DFT results

According to ωB97M-V//ωB97X-D3(BJ), the gas-phase dissociative electron attachment e⁻ + 1,3-C4F6 → CF2CFCCF2 + F⁻ (parent molecule: hexafluoro-1,3-butadiene) (remark: not checked against measurements) has a thermochemical threshold energy at 0 K of 1.29 eV.
According to ωB97X-D3(BJ), gaseous Cu(dmap)⁻ (doublet, anion of: (1-dimethylamino-2-propoxo)copper) has a zero-point energy of 4.640 eV.
At the r2SCAN with HSE06 band edges level, Sb on B's site in zinc-blende BP (F-43m) (with the pure elements as reservoirs) (remark: not converged with the cell's size; an unsure finite-size correction; not checked against measurements) shows a formation energy with Fermi level in mid gap of 6.45 eV and a most stable charge with Fermi level in mid gap of 2 e.
At the HSE06 on r2SCAN+rVV10 geometries level, wurtzite AlN with 33.3% Lu on the cation sublattice (film orientation (0001), +3% biaxial strain, Al32Lu16N48 simulation cell, one quasi-random structure) (remark: this method missed its lab check) shows a calculated band gap (counting any defect levels) of 3.87 eV.
According to DFT-r2SCAN, an In atom (with a share of the trapped electrons; neighbours O at 2.13, 2.23 and 2.39 Å; nearest metal In at 2.99 Å; 3.69 Å from the defect) at interstitial H (charge -1; as a hydroxyl; nearest metals Zn at 2.1 Å, In at 2.5 Å, In at 2.5 Å, In at 2.6 Å and In at 3.2 Å) in amorphous ternary oxide containing indium and zinc in a mole ratio of 5 to 1 (remark: a learned potential made the glass; it may ionize in a larger cell; metals trap two of the electrons, and in HSE06 such forms are almost never as stable as charge +1) has a gain of s electrons in the atom's sphere (relative to the same atom without the defect) of 0.26.
At the scalar-relativistic ωB97M-V level, a free pair of neutral potassium and arsenic atoms (lowest potential curve found, separated-atom asymptote set to zero) (remark: not checked against measurements) shows an interaction energy (1.8 Å apart) of 4.830 eV, an interaction energy (2 Å apart) of 2.305 eV, an interaction energy (2.2 Å apart) of 0.921 eV, an interaction energy (2.4 Å apart) of -0.197 eV and an interaction energy (2.6 Å apart) of -0.760 eV.
According to r2SCAN on r2SCAN+rVV10 geometries, a surface Ti atom (bonded to 5 N and H; 0.1 Å below the adsorbate-free surface's top heavy atom) beside intact adsorbed SiHMe3 on clean TiN(100) surface (0.86 nm⁻² coverage) has a Bader charge of Ti (ground state) of 1.81 e and a Bader charge of Ti (with the core hole, counting its charge) of 1.43 e.
According to DFT-HSE06, interstitial O near the interface of SiO2 on Si3N4 (2.9 Å into the amorphous Si3N4 from interface 1, bonded to 2 Si at charge +1, bonded to 2 Si at charge -2) (remark: one site in one model; the glass itself may hold the carrier; includes a wider rearrangement of the stack; this method missed its lab check) has a transition level above valence band of amorphous Si3N4 (+1/0) of 0.48 eV, a transition level below conduction band of amorphous Si3N4 (+1/0) of 3.96 eV, a transition level above valence band of amorphous SiO2 (+1/0) of 2.90 eV and a transition level below conduction band of amorphous SiO2 (+1/0) of 4.57 eV.